RbH2PO3 (P21/c), (010)-oriented surface, top layer half a plane of H, then O (out of H2O), RbO, P, O, 2 H (out of H2O), O, half a plane of H and RbO; r²SCAN; γ_surf: 0.26 J/m^2
Ag2HgSiTe2Se2 (C2), (100)-oriented surface, top layer Ag, then Te; r²SCAN+rVV10; γ_surf: 0.34 J/m^2
pyrite-type SiN2, (201)-oriented surface, top layer N, then N and 2 Si; r²SCAN; γ_surf: 3.45 J/m^2
Sr2MgWO6 (Fm-3m), (110) surface, ending in 2 O over Sr2MgWO2; r²SCAN; γ_surf: 1.26 J/m^2
LaYbSe3 (Cmcm), (010) surface, ending in half a plane of La over 2 Se; r²SCAN+rVV10; γ_surf: 1.04 J/m^2
Zr (P63/mmc), (10-10)-oriented surface, top layer half a plane of Zr, then Zr; r²SCAN; γ_surf: 1.70 J/m^2; vs observed: Zr (α (hcp), P63/mmc): mean surface energy 1.9 J/m²
Ba2MgMoO6 (Fm-3m), (110) surface, ending in 2 O over Ba2MgMoO2; r²SCAN; γ_surf: 1.11 J/m^2
Mn2Co4GaSi (R-3m), (0001)-oriented surface, top layer half a plane of Ga, then Co; r²SCAN; γ_surf: 2.67 J/m^2
La3InB (Pm-3m), (110)-oriented surface, top layer half a plane of La, then LaInB; r²SCAN; γ_surf: 0.79 J/m^2
ordered BeGeAs0.5P1.5 (C2), (100)-oriented surface, top layer half a plane of P, then BeGe; r²SCAN; γ_surf: 1.25 J/m^2
ThTe (Pm-3m), (100) surface, ending in half a plane of Te over Th; r²SCAN+rVV10; γ_surf: 1.25 J/m^2
Pd5InAs (P4/mmm), (112)-oriented surface, top layer 2 Pd, then PdInAs; r²SCAN; γ_surf: 1.27 J/m^2
Sc3Ni4Si4 (Immm), (121)-oriented surface, top layer Ni, then Si; r²SCAN; γ_surf: 1.70 J/m^2
HoPo (Fm-3m), (100) surface, ending in HoPo over HoPo; r²SCAN+rVV10; γ_surf: 0.26 J/m^2
GdTe (Fm-3m), (100)-oriented surface, top layer GdTe, then GdTe; r²SCAN+rVV10; γ_surf: 0.63 J/m^2
CuAl2-type FeSn2, (100)-oriented surface, top layer Sn, then Fe; r²SCAN; γ_surf: 0.97 J/m^2
YIn(BO3)2 (R-3), (0001)-oriented surface, top layer half a plane of In, then BO3; r²SCAN; γ_surf: 1.40 J/m^2
Mn3C2 (R-3c), (0001)-oriented surface, top layer C, then 3 Mn; r²SCAN; γ_surf: 2.28 J/m^2
MgTi2O2(PO4)2 (P21/c), (001)-oriented surface, top layer Ti, then 2 O; r²SCAN; γ_surf: 1.28 J/m^2
Ca3Mn2O6 (I4/mmm), (001)-oriented surface, top layer O, then Ca; r²SCAN+U; γ_surf: 1.11 J/m^2
ScPtAl (Pnma), (101)-oriented surface, top layer ScPt, then Sc; r²SCAN; γ_surf: 1.55 J/m^2
rock-salt ZnO (Fm-3m), (210) surface, ending in ZnO over ZnO; r²SCAN; γ_surf: 1.28 J/m^2
ScAsO4 (Cmcm), (112) surface, ending in O over O; r²SCAN; γ_surf: 0.68 J/m^2
BaVO2(PO4) (P21/c), (001) surface, ending in O over BaV; r²SCAN; γ_surf: 0.58 J/m^2
RbCaBr3 (Pnma), (010)-oriented surface, top layer half a plane of RbBr, then Br; r²SCAN+rVV10; γ_surf: 0.41 J/m^2
willemite (Zn2SiO4), (21-31)-oriented surface, top layer Zn, then Zn and 3 O; r²SCAN; γ_surf: 1.09 J/m^2
KInTe2 (I4/mcm), (110) surface, ending in half a plane of K over Te; r²SCAN+rVV10; γ_surf: 0.31 J/m^2
SrLaAuTe2S (Cmcm), (130)-oriented surface, top layer Au, then S; r²SCAN+rVV10; γ_surf: 0.49 J/m^2
clinopyroxene CoGeO3, (110)-oriented surface, top layer O, then Co; r²SCAN+U; γ_surf: 0.89 J/m^2
Zr3Pd4 (R-3), (11-20) surface, ending in half a plane of Pd over Zr; r²SCAN; γ_surf: 1.64 J/m^2
BaCo(SeO3)2 (Pnma), (100)-oriented surface, top layer SeO2, then O; r²SCAN+U; γ_surf: 0.51 J/m^2
ZnGa2VO6 (C2/c), (11-1)-oriented surface, top layer ZnO, then Ga; r²SCAN+U; γ_surf: 0.98 J/m^2